Compound; Case; Functional; Remark; Quadrupole coupling C_Q of ¹⁷O [MHz]
amorphous InGaZnO₄ quenched at 270 K/ps; "O atom (bonded to 2 In and 1 Ga; 3.19 Å from the defect) at an O vacancy (charge 0; the missing O was bonded to 2 In and 1 Ga; nearest metals In at 1.7 Å, In at 2.1 Å, Ga at 2.4 Å, Ga at 3.1 Å and Ga at 3.4 Å)"; HSE06 on r²SCAN geometries; "such values missed their lab check; a learned potential made the glass; the structure isn't a minimum in HSE06"; 6.17